Calculated properties

When Mn2NiAl3 (P4/mmm) is calculated with PBEsol, the bulk modulus is 151 GPa. When SrPb5Te6 (C2/m) is calculated with PBEsol, the bulk modulus is 43 GPa. We ran AM05 on PdSiTe (F-43m) and found that its bulk modulus is 102 GPa. When Hf4AsPTe4 (C2/m) is calculated with rVV10, the bulk modulus is 44 GPa.